Calculated properties

formula  case  functional  ¹⁷O hyperfine coupling (Axx + Ayy + Azz)/3 [MHz]  ¹⁷O anisotropic HFCC A_aniso (A∥ = A_iso + 2A_aniso) [MHz]  quadrupolar coupling constant χ of oxygen-17 [MHz]  site spin magnetisation (Voronoi-cell integration) [electrons]
alpha-quartz silica  gold substituting for silicon, charge -2, spin 1/2, about C1 symmetry, nucleus: O with 1 Si at 1.55 Å and 1 Au at 2.38 Å, 2.38 Å from the atom with the most spin  DD-PBE0 on HSE06 geometries  -31.0  -8.05  -2.78  0.045